First-principles data

WC predicts that Co$_{2}$Fe$_{3}$Mn [P$\bar{3}$m1, no. 164] (on the lattice of Fe3Co2Pt) has a density of states within about 0.2 eV of the Fermi energy of 0.915 states/eV per atom, a spin polarization ratio near the Fermi energy of 28.72 % and a largest single-site spin moment (m$_{max}$) of 2.708 μB.
PBEsol predicts that BCaNSn [P4/nmm, no. 129] has a density of states within about 0.2 eV of the Fermi energy of 0.232 states/eV per atom.